DFT-r2SCAN run on tetragonal SrSnO3 in I4/mcm (remark: doubtful: it includes the strain energy of another functional's geometry) finished: total energy with respect to the Pm-3m structure = -27.20 meV/atom
DFT (LDA) run on hexagonal YAlO3 in P63/mmc finished: total energy with respect to the Pm-3m structure = 0.47 meV/atom